First-principles data

Within hybrid DFT (HSE06), Li at the Ga position in wurtzite GaN (P6₃mc, hexagonal) (charge 0, spin 1, about Cs symmetry, nucleus: Ga with 4 N at 1.91 to 1.96 Å, 3.84 Å from the atom with the most spin, mean of 2 alike) (remark: the isotropic part lacks core polarization) is found to have a principal ⁶⁹Ga hyperfine value (smallest in size) of -4.50 MHz, a principal ⁶⁹Ga hyperfine value (middle in size) of -6.21 MHz and a principal ⁶⁹Ga hyperfine value (largest in size) of -6.63 MHz.

Interstitial N in beta-Ga₂O₃ (charge +2, spin 1/2, about C1 symmetry, nucleus: Ga with 6 O at 1.90 to 2.05 Å, 2.77 Å from the atom with the most spin) was studied in hybrid DFT (HSE06) (remark: the isotropic part lacks core polarization), where its principal ⁶⁹Ga hyperfine value (smallest in size) equals 119 MHz, its principal ⁶⁹Ga hyperfine value (middle in size) equals 119 MHz and its principal ⁶⁹Ga hyperfine value (largest in size) equals 141 MHz.

Interstitial C in zinc-blende GaAs (F4̄3m, cubic) (charge 0, spin 1, about Cs symmetry, nucleus: Ga with 1 C at 1.97 Å and 3 As at 2.43 to 2.54 Å, 1.97 Å from the atom with the most spin, the higher in isotropic coupling's size of 2 such) was studied in hybrid DFT (HSE06) (remark: the isotropic part lacks core polarization), where its principal ⁶⁹Ga hyperfine value (smallest in size) equals 73.7 MHz, its principal ⁶⁹Ga hyperfine value (middle in size) equals 74.2 MHz and its principal ⁶⁹Ga hyperfine value (largest in size) equals 86.6 MHz.

Within hybrid DFT (HSE06), Li on Zn's site next to N on O's site in InGaZnO4 (P2/m) (Ga and Zn ordered in rows, charge +1, spin 1/2, on the O site with 2 Ga and 2 Zn at a mean 2.03 Å, about C1 symmetry, nucleus: Ga with 3 O at 1.82 to 1.84 Å and 1 N at 1.90 Å, 1.9 Å from the atom with the most spin) (remark: this charge is never the stable one; the isotropic part lacks core polarization) is found to have a principal ⁶⁹Ga hyperfine value (smallest in size) of -51.4 MHz, a principal ⁶⁹Ga hyperfine value (middle in size) of -59.1 MHz and a principal ⁶⁹Ga hyperfine value (largest in size) of -60.3 MHz.